Computed values

## gaseous AlMe2(vinyl), name: dimethyl(vinyl)aluminium
G0W0@ωB97X-D3(BJ)//ωB97X-D3(BJ) results
remark: not checked against measurements
E<sub>B</sub> of occupied level 2 (numbered from the HOMO, degenerate levels grouped): 10.2 eV
E<sub>B</sub> of occupied level 3 (numbered from the HOMO, degenerate levels grouped): 12.8 eV
E<sub>B</sub> of occupied level 4 (numbered from the HOMO, degenerate levels grouped): 13.7 eV
E<sub>B</sub> of occupied level 5 (numbered from the HOMO, degenerate levels grouped): 14.1 eV
E<sub>B</sub> of occupied level 6 (numbered from the HOMO, degenerate levels grouped): 15.6 eV
E<sub>B</sub> of occupied level 7 (numbered from the HOMO, degenerate levels grouped): 18.6 eV

## the transition state in the aqueous cleavage of the Si-Si bond of SiH2(OH)-SiH3 (a cluster model of silicon) by acid hydrolysis with H3O⁺, 3 further explicit waters, etchant at 1 mol/L, direct path with no adduct; at this point: Si-O forms, Si-Si breaks and 3 H transfers
B3LYP-D4/C-PCM results
Si(central)–Si(leaving) bond length: 3.251 Å
magnitude of the imaginary wavenumber: 108 cm⁻¹
forming Si–O bond distance: 1.695 Å
entering group–reaction centre–leaving group angle: 177 deg